compound; system; theory; remark; electron affinity [eV]
titanium sulfide (TiS₂); freestanding sheet; HSE06; -; 5.47
vanadium telluride (VTe₂); freestanding sheet, with the lattice vectors of WTe₂; PBE; -; 4.86
GeSb₂Te₄; freestanding sheet; LAK; doubtful; 4.43
GeSe; freestanding sheet, with the lattice vectors of GeS; PBE; -; 3.67
WMoTe4; sheet; HSE06; -; 3.60
ZrSnS₂Se₂; freestanding sheet; HSE06; -; 6.28
BiSbSTe₂; freestanding sheet; HSEsol; doubtful; 5.11
SnO; sheet; PW91; -; 3.03
ordered WS₁.₅Se₀.₅; freestanding sheet; LDA; doubtful; 3.76
GeBiSbTe₄; freestanding sheet, uniaxial strain εxx = +3%, x ∥ shortest lattice vector; r2SCAN; doubtful; 4.33
vanadium oxide (V₂O₅); freestanding sheet, uniaxial strain εxx = +3%, x ∥ shortest lattice vector; LDA; -; 7.19
SnSb₂Te₄; freestanding sheet, +1.2% in-plane biaxial strain; PBEsol; -; 4.58
BiSbSe₂Te; freestanding sheet, +2% in-plane biaxial strain; HSE06@PBE; -; 4.89
lead tin oxide (PbSnO₂); freestanding sheet, uniaxial strain εxx = +0.75%, x ∥ shortest lattice vector; PBEsol; doubtful; 3.16
aluminum selenide (AlSe); freestanding sheet, uniaxial strain εxx = +1.5%, x ∥ shortest lattice vector; PBEsol; -; 3.61
hafnium selenide (HfSe₂); freestanding sheet, ΔL/L0 = +2.4% along the in-plane direction orthogonal to a shortest lattice vector, other dimensions clamped; LDA; -; 5.23
PbBi2Se4; sheet, +3% uniaxial strain in its plane, at right angles to a shortest lattice vector, other dimensions held; PBE; -; 5.23
Sb2S3; sheet; SCAN; -; 4.27
GeSSe; freestanding sheet; r2SCAN; doubtful; 5.85
ordered In₀.₇₅Ga₀.₂₅S; freestanding sheet, -0.5% in-plane biaxial strain; PBE; doubtful; 4.37
BiSbSe3; sheet; revPBE+D3(BJ); -; 4.50
Ti₂N₂FBr; freestanding sheet; RPBE; doubtful; 5.66
tungsten sulfide (WS₂); freestanding sheet, -2% in-plane biaxial strain; revPBE; -; 3.61
MgHgCl4; sheet; PBE; -; 4.57